| formula | symmetry | system | method | remark | largest atomic spin magnetic moment [μ_B] |
|---|---|---|---|---|---|
| GeNiTi | F-43m | on the lattice of TiNiSb | WC | - | 0.000 |
| TiCl2 (titanium dichloride) | Fm-3m | - | PW91 | - | 1.462 |
| Hf3N4V | P4/mmm | - | DFT-PBEsol | doubtful | 0.861 |
| NiAg3 | P-6m2 | - | DFT-PBEsol | doubtful | 0.101 |
| HfN2V | R3m | - | DFT-PBEsol | doubtful: differences from other cells or methods may come from unequal k-meshes, smearings or other settings | 0.824 |